At the HSE06 hybrid DFT level, Sn₄S₅ (I4/m, #87) (biaxially strained by +1.2% in the (110) plane) shows a density of states within about 0.2 eV of the Fermi level of 0.357 states/eV per atom, an energy relative to the unstrained cell of 1.731 meV/atom and a mean in-plane stress, positive in tension of 0.961 GPa.